Simulation summary

[PBEsol on r2SCAN geometries] titanium disilicide (TiSi2) (#63), migration of the niobium interstitial, cell edges ordered a < c < b (remark: not checked against measurements): migration barrier within the (010) plane = 1.88 eV, migration energy for three-dimensional diffusion = 3.30 eV, highest saddle-point energy along the Nb diffusion path relative to bulk Nb = 6.41 eV, energy of the true interstitial relative to the lowest-energy configuration, in which it occupies a host site = 0.92 eV, direct interstitial hopping barrier (no intermediate substitutional configuration) = 2.31 eV
[HISS] Mg_Ga near the Al2O3/Al0.25Ga0.75N(0001) interface, 3.5 Å into the Al0.25Ga0.75N from its (0001) gallium-face interface with Al2O3 (interface 1) (remark: one site in one model; shallow levels aren't counted): preferred charge state in the p-type limit (Fermi level at the Al0.25Ga0.75N VBM) = 1 e, most stable defect charge when the Fermi energy is at the bottom of the Al0.25Ga0.75N conduction band = -1 e